Nb$_2$SbO$_7$F (space group Amm2)
functional: DFT-LDA
remark: doubtful: the cell and its end members may not have kept one structure
energy of mixing from Sb3O7F and Nb3O7F in the Cmmm structure: 22.97 meV/atom

NbSb2O7F (space group Cmmm)
functional: DFT-LDA
remark: doubtful: the cell and its end members may not have kept one structure
energy of mixing from Sb3O7F and Nb3O7F in the Cmmm structure: 66.40 meV/atom